- Zn3AuAl2 (R-3m, no. 166), in the Mg2AuZn3 lattice: r2SCAN electronic density of states near the Fermi level (within about 0.2 eV) 0.358 states/eV per atom
- BiTi7 (I4/mmm, no. 139), ε_biax = -3% in the (110) plane: LDA electronic density of states near the Fermi level (within about 0.2 eV) 1.397 states/eV per atom